Computed values

Compound & Case & Method & Remark & Fragmentation energy, N → 3 + 2 atoms, both fragments adsorbed [eV] \\
\hline
Rh_5 on bare wz-ZnO(10$\bar{1}$0) & most stable cluster geometry obtained, surface reaction not included & rev-vdW-DF2 & the same calculation in r2SCAN+rVV10 missed its lab check; rests on an intact structure that is metastable against reacting with the surface; the flat form isn't level & 2.61 \\
Mo_5/ML-MoTe$_{2}$ (ML = monolayer) & most stable cluster geometry obtained, surface reaction not included & rev-vdW-DF2 & the same calculation in r2SCAN+rVV10 missed its lab check; rests on an intact structure that is metastable against reacting with the surface & 4.12 \\